* NdMgPO [R-3m, rhombohedral], under biaxial strain of +1.6% in the (11-20) plane: HSE06 calculated band gap 2.4 eV